Computed values

At the OFR2 level, MoAl3 (space group P4/mmm) (remark: doubtful) shows a density of electronic states g(E) within roughly 0.2 eV on either side of the Fermi level of 0.542 states/eV per atom and an average band velocity magnitude at EF of 5.201 10⁵ m/s.